Computed values

According to DFT-r2SCAN, Mn2Pd8Zn (C2/m) has a net magnetization of 0.00 μB per atom.